Calculated properties

| crystal | space group | case | theory | result |
|---|---|---|---|---|
| ZrSnSi2O8 | Immm, #71 | biaxially strained by -3% in the (001) plane | rigid-ion Morse (force field) | atomic volume 9.8 Å³ per atom |
| InAlN2 | P-4m2, #115 | - | r²SCAN | formation energy from the elements -0.77 eV/atom |